{"compound": "the reaction MoHOF3* → MoOF3* + H* on Mo(110)", "method": "harmonic transition-state theory on r²SCAN+rVV10//rev-vdW-DF2", "remark": "the same calculation in rev-vdW-DF2 missed its lab check on barriers", "log10 of the forward rate coefficient in s⁻¹ at 200 °C": 11.5, "log10 of the forward rate coefficient in s⁻¹ at 300 °C": 11.8, "log10 of the forward rate coefficient in s⁻¹ at 400 °C": 12.1, "log10 of the reverse rate coefficient in s⁻¹ per surface site at 300 °C, for unit coverages of the reacting species": 5.5}
{"compound": "reaction Ru(cyclo[CCHCHCHCH])(Cp)* → Ru(Cp)* + cyclo[CCHCHCHCH]* on Ru(10-11)", "method": "harmonic transition-state theory on r²SCAN+rVV10//rev-vdW-DF2", "remark": "the same calculation in rev-vdW-DF2 missed its lab check on barriers", "log10 of the forward rate coefficient in s⁻¹ at 200 °C": 6.6, "log10 of the forward rate coefficient in s⁻¹ at 300 °C": 7.7, "log10 of the forward rate coefficient in s⁻¹ at 400 °C": 8.4, "log10 of the reverse rate coefficient in s⁻¹ per surface site at 300 °C, for unit coverages of the reacting species": 6.5}
{"compound": "decomposition step of surface-bound cyclic CH(O)CH₂CHCHCHCH to cyclic CH(O)CHCHCHCHCH plus adsorbed H on Rh(111)", "method": "harmonic transition-state theory on r²SCAN+rVV10//rev-vdW-DF2", "remark": "the same calculation in rev-vdW-DF2 missed its lab check on barriers; the saddle is mainly another motion than the bond's breaking; the slab's lower magnetic state isn't used", "log10 of the forward rate coefficient in s⁻¹ at 200 °C": 9.1, "log10 of the forward rate coefficient in s⁻¹ at 300 °C": 9.8, "log10 of the forward rate coefficient in s⁻¹ at 400 °C": 10.2, "log10 of the reverse rate coefficient in s⁻¹ per surface site at 300 °C, for unit coverages of the reacting species": 3.3}